At the vdW-DF-cx level, Co₃In₂ (P-3m1) (remark: not the ground state) shows an electron spin polarization in an energy window around E_F of -48.56 % and a maximum local spin moment of 1.730 μ_B.
At the RPBE level, BaMgAsCl (P4/nmm) shows a formation enthalpy of -1.41 eV atom⁻¹.
At the hybrid DFT (HSE06) level, a sheet of InGaNb2S4Se4 (on the lattice of ScInNb2S4Se4) (remark: doubtful) shows an E_vac − E_VBM of 5.74 eV.
According to DFT-PBE, a two-dimensional structure of SnO has an a of 3.843 Å, a mean nearest-neighbour distance of 2.254 Å and a thickness excluding van der Waals radii of 2.358 Å.
According to DFT (r2SCAN), MoSiAs (P4/nmm) (on the lattice of NbSiAs) has a min. optical phonon freq. at Γ (imag. as negative) of 111.4 1/cm.
According to DFT-PBEsol, ordered BaZr₀.₅Ti₀.₅O₃ (Fm-3m) (remark: without LO-TO splitting) has a highest Γ-point phonon frequency of 780 1/cm.
According to PET-MAD-S 1.6 (machine-learned potential), NbZrC₂ (P4/mmm) (lattice parameters set to HfZrC₂ values) has a min. optical phonon freq. at Γ (imag. as negative) of 162.9 1/cm.
According to DFT-PBE, SnWO₅ (Pmn2₁) ((010)-plane biaxial strain: -3%) has a theoretical E_gap of 0.93 eV.
According to hybrid DFT (HSE06), MgAl₂S₂Se₂ (R-3m) ((0001)-plane biaxial strain: -0.8%) has a theoretical E_gap of 3.32 eV.
At the DFT-PBE level, Ag₅LiF₆ (P-3m1) ((0001)-plane biaxial strain: -2%) shows a cell volume per atom of 13.5 Å3/atom.
According to DFT (LDA), SrCd₂Sb₂ (P-3m1) (lattice parameters set to SrZn₂Sb₂ values) has a theoretical E_gap of 0.33 eV.
At the DFT-PBE level, SrMnS₃ (P6₃mc) shows a cell volume per atom of 20.9 Å3/atom.
According to DFT (LDA), CdAg (Pm-3m) has a DOS near E_F (about ±0.2 eV) of 0.243 states/eV per atom, a Fermi velocity averaged over the Fermi surface of 14.78 10⁵ m/s, a G_H of 22.09 GPa, an isotropic Young's modulus in the Voigt–Reuss–Hill (VRH) scheme of 62.24 GPa, a C11 of 116.6 GPa and a C12 of 112.3 GPa.
At the DFT-PBEsol level, Li5ZrNAs2 (P4/mmm) shows a B_0 of 66 GPa.
According to PBEsol+D3, wurtzite-derived ZnSiN₂ (+1% equibiaxial strain in (001), other strain components zero) has a theoretical E_gap of 3.45 eV.
According to HSEsol, a two-dimensional structure of BiIn₂SbTe₆ (uniaxially strained by -2% along a shortest lattice vector) (remark: doubtful: the step to a band edge, which was taken from another method's bands, may not hold here) has a theoretical lowest direct bandgap of 0.596 eV.
According to DFT-PBEsol, SrIn (Pm-3m) has a DOS near E_F (about ±0.2 eV) of 0.571 states/eV per atom and a Fermi velocity averaged over the Fermi surface of 7.498 10⁵ m/s.
At the TASK level, Al₆NP₂As₃ (P3m1) shows a theoretical lowest direct bandgap of 1.466 eV.
At the LDA (VWN) level, MnPtTe₂ (P-3m1) shows a DOS near E_F (about ±0.4 eV) of 0.703 states/eV per atom and a maximum local spin moment of 3.507 μ_B.
When unstrained LiNbO3 (R3c) is measured, the smallest direct gap is 4.3 eV (single crystal, 298 K, direct transition). According to DFT-PBEsol, LiNbO3 (C2/m) (-0.8% uniaxial strain along [010]) has a theoretical lowest direct bandgap of 3.721 eV.
At the DFT (LDA) level, Sn₂GeSeTe₂ (P-3m1) ((10-10)-plane biaxial strain: -0.5%) shows an E_strained − E_unstrained of 0.423 meV/atom and an average in-plane stress (tensile positive) of -0.496 GPa.
According to r2SCAN+rVV10, ordered SnSSe₀.₅Te₀.₅ (P3m1) (P3m1 ordering, 30% unlike pairs) has a DOS near E_F (about ±0.4 eV) of 0.213 states/eV per atom.
Experimentally, AgBi (phase not stated) has a band gap of 0 eV (a metal, no gap). At the DFT-PBEsol level, AgBi (P4/mmm) shows a theoretical E_gap of 0.00 eV.
According to SevenNet-0 (machine-learned potential), HfNb₅N₆ (C2/m) (+1.5% uniaxial deformation along [100]) has an E_strained − E_unstrained of 1.566 meV/atom and a σ_uniaxial (tensile > 0) of 2.999 GPa.